Simulation summary

## VSnSe4 (C2/m), sheet, 2 layers
r2SCAN results
work function: 5.79 eV

## Ni<sub>5</sub>Fe<sub>4</sub>, (100)-oriented film, t<sub>film</sub> ≈ 11 Å, surface ∥ parent {110}_cubic, outermost Fe → Ru
HSE06 results
remark: doubtful: the cells may be in different spin or electronic states, so their differences needn't come from the stated change
work function: 4.35 eV

## CrLi<sub>2</sub>NaO<sub>4</sub> (I-42m), (100) facet, thickness t = 10.0 Å
WC results
work function: 4.00 eV

## Zn<sub>2</sub>AuMg<sub>3</sub> (P4/mmm), (110) facet, thickness t = 9.3 Å
r2SCAN results
remark: doubtful: the cells may differ in a second way, such as a distortion that only some of them made, so their differences needn't come from the stated change
work function: 3.97 eV

## AlRuCrHf (F-43m), (110) facet, thickness t = 11.0 Å
r2SCAN results
work function: 4.45 eV

## Zr<sub>3</sub>C, (11-20)-oriented film, ~8 Å thick
HSE06 results
work function: 3.07 eV

## ZnMg<sub>2</sub>O<sub>3</sub>, (001)-oriented film, t<sub>film</sub> ≈ 13 Å, surface ∥ parent {100}_cubic, outermost Zn → Cu
HSE06 results
remark: doubtful: this k-mesh is coarse for a metal
work function: 5.66 eV

## Zn<sub>3</sub>Cu<sub>2</sub>Au<sub>4</sub>, (001)-oriented film, slab thickness of about 12 Å, surface indexed in the ordered cell
BEEF-vdW results
work function: 4.76 eV

## Cr<sub>2</sub>Ti, (10-10)-oriented film, thickness ~8 Å, Mn replacing the outermost Cr atoms
optPBE-vdW results
work function: 4.23 eV

## SrCaAuAl (Amm2), (010) surface, 6.5 Å film
BLYP results
work function: 1.86 eV

## Pd<sub>5</sub>Hf<sub>3</sub> (P4/mmm), (110) facet, thickness t = 7.2 Å
r2SCAN+D3(BJ)-ATM results
work function: 4.20 eV

## RuPt2Al4 (R-3m), (10-11) surface, 10.8 Å film
LDA results
work function: 4.60 eV

## Ir<sub>2</sub>WTi<sub>3</sub>, (110)-oriented film, film thickness ~9 Å, {110}-oriented with respect to the parent cubic axes
PBEsol results
work function: 4.51 eV

## Co<sub>4</sub>Fe, (0001)-oriented film, t<sub>film</sub> ≈ 8 Å, surface ∥ parent {111}_cubic, outermost Co → Pt
PBEsol results
work function: 4.87 eV

## Cu<sub>2</sub>SiSe<sub>3</sub> (Cc), (010) facet, thickness t = 5.8 Å
PBEsol+U results
remark: doubtful
work function: 5.47 eV

## Bi<sub>2</sub>PdLa (P4/nmm), (101) facet, thickness t = 8.4 Å
HSE06 results
work function: 4.24 eV